Calculated properties

α-cristobalite SiO₂(101) surface with 4.9 single silanol groups per nm², band of the bend of OH bonded to Si (mixed with the Si-O stretch of OH bonded to Si; motion of the slab's own bonds; the higher in wavenumber of 2 such; one mode per cell) at the reacting site after the step Mg-O-H* + HfCl4 → Mg-O-HfCl3* + HCl (earlier: MgCp2 binds at O-H and loses Cp as CpH, then H2O replaces the grafted group's Cp with OH, releasing CpH), A_cell = 1.6 nm²
functional: rev-vdW-DF2
remark: such values missed their lab check in r2SCAN+rVV10; the product may have lower forms
wave number (harmonic): 949 cm^-1